DFT (r2SCAN) predicts that Mg2Ag2Zn [C2/m] has a mean Bader charge (Mg) of 1.51 e, a mean Bader charge (Ag) of -1.21 e and a mean Bader charge (Zn) of -0.60 e.

r2SCAN+rVV10 predicts that AgPb(BF4)F2 [P1] has a mean Bader charge (Ag) of 0.79 e, a mean Bader charge (Pb) of 1.65 e, a mean Bader charge (B) of 2.52 e and a mean Bader charge (F) of -0.83 e.

r2SCAN+rVV10 gives C14H8Br6 [P-1] a mean Bader charge (C) of -0.01 e, a mean Bader charge (H) of 0.10 e and a mean Bader charge (Br) of -0.11 e.

DFT (r2SCAN) gives SrWON2 [P21/c] a mean Bader charge (Sr) of 1.59 e, a mean Bader charge (W) of 2.67 e, a mean Bader charge (O) of -1.32 e and a mean Bader charge (N) of -1.47 e.